According to r2SCAN meta-GGA, tetragonal TaTiNb4Si4 (space group P4/m) (biaxially strained by -0.5% in the (001) plane) has a density of states within about 0.2 eV of the Fermi level of 0.496 states/eV per atom, an energy relative to the unstrained cell of 0.910 meV/atom and a mean in-plane stress, positive in tension of -2.033 GPa. At the AM05 level, TiAl3-type Pd3In (space group I4/mmm) shows a density of states within about 0.2 eV of the Fermi level of 0.433 states/eV per atom and a mean Fermi velocity of 6.086 10⁵ m/s.